Cl:Si0.5Ge0.5(100)-(2×1) with both atoms of every dimer singly Cl-terminated, surface Ge atom (bonded to 3 Ge, and to O of the adsorbate; 3.3 Å below the adsorbate-free surface's top heavy atom) beside reacted O3 (split into 2 × O (on Si) and O (on Ge and Si)), adsorption density 0.82 nm⁻²; PBEsol ΔSCF on r²SCAN+rVV10 geometries (remark: one random arrangement of the alloy; a 3p hole stands in for the 3d one; other products may be lower); binding energy E_b of the germanium 3d5/2 level with respect to the vacuum level of the surface without adsorbates (calibrated to one measured line): 35.44 eV; Ge 3d5/2 BE shift from the substrate signal: 0.48 eV
bare Ge(100) p(2×2) surface with tilted dimers, surface Ge atom (bonded to 3 Ge, and to S of the adsorbate; 0.6 Å below the adsorbate-free surface's top heavy atom) beside intact adsorbed BuSH, adsorption density 0.78 nm⁻²; r²SCAN ΔSCF on r²SCAN+rVV10 geometries (remark: its lab check passed, but had no case like this; a 3p hole stands in for the 3d one); binding energy E_b of the germanium 3d5/2 level with respect to the vacuum level of the surface without adsorbates (calibrated to one measured line): 34.12 eV; Ge 3d5/2 BE shift from the substrate signal: 0.32 eV; ΔBE_initial(Ge 3d5/2) vs. substrate peak: 0.22 eV; final-state contribution to the Ge 3d5/2 core-level shift relative to the substrate peak: 0.10 eV